PET-OMat-S (machine-learned potential) predicts that the (010) surface of CoNi2Al3 (space group Cmmm) (12.3 Å film) has an E_surf of 1.6 J/m^2. AM05 gives a PdNiGeSi(010) slab (space group No. 11) (5.2 Å thick film) a work function of 4.4 eV. LAK gives MgCdAl3InS8 (space group No. 160) a computed Eg of 2.7 eV. PBE0@PBE predicts that the (001) surface of LiAlO2 (space group P41212) (7.8 Å film) has a valence band maximum below the vacuum level of 8.0 eV.